DFT results

Q: What does rVV10 give for Bi substituting for Se in MnSe (P4/nmm) (1 in 16) (remark: doubtful: it relaxed to a cell whose proportions differ from the given one's by over 8%)?
A: The DOS within ~0.4 eV of E_F is 0.267 states/eV per atom, the net μ_spin per cell is 0.004 Bohr magnetons and the largest atomic spin magnetic moment is 3.618 Bohr magnetons.

Task: estimate the r2SCAN result for Ga₅NiIr₆ (Immm, orthorhombic) (remark: doubtful).
Answer: bulk modulus 250 GPa